DFT results

A Si atom (bonded to 1 H at 1.48 Å, 1 N at 1.77 Å and 2 C at 1.91 to 1.92 Å; 3.4 Å from the defect's centre; 0.7 Å into the 4H-SiC from the interface) at interstitial H (charge +1; at the interface) in a stack of N-incorporated SiO2 on 4H-SiC(11-20) was studied in r2SCAN ΔSCF on HSE06 geometries (remark: atoms' shifts narrowly missed their lab check; one small model of the interface; the frozen core made Si's shifts 12% too large in test molecules), where its ΔBE (Si 2p, same atom, with defect minus without) equals 0.52 eV.
Within r2SCAN ΔSCF on HSE06 geometries, a Si atom (bonded to 1 O at 1.66 Å, 1 N at 1.70 Å and 2 Si at 2.33 to 2.42 Å; bonded to the added N; 1.1 Å into the Si from the interface) at a regular Si-Si bond with added N (charge -1; 1.0 Å into the Si from the interface) in a stack of nitrided Si(001)/SiO2 stack (remark: atoms' shifts narrowly missed their lab check; one small model of the interface; the frozen core made Si's shifts 12% too large in test molecules) is found to have a ΔBE (Si 2p, same atom, with defect minus without) of -0.14 eV.